First-principles data

| crystal | case | functional | upward displacement of the O atom at 5.55 fs [angstrom] | upward displacement of the O atom at 11.51 fs [angstrom] | upward displacement of the O atom at 17.35 fs [angstrom] | upward displacement of the O atom at 26.32 fs [angstrom] | upward displacement of the O atom at 37.54 fs [angstrom] | upward displacement of the O atom at 50.85 fs [angstrom] |
|---|---|---|---|---|---|---|---|---|
| pristine Ge(100) in the p(2×2) buckled-dimer reconstruction after an uptake of 3.1 O atoms nm⁻² | recoil ejection of O from the surface, PKA: O with 2 O–Ge bonds to the surface, depth from topmost atom: 0.13 Å, E_PKA = 7.963 eV, direction: outward normal, cell: 1.28 nm², temperature: 0 K, one trajectory | r2SCAN molecular dynamics | 0.54 | 1.07 | 1.51 | 2.04 | 2.56 | 3.06 |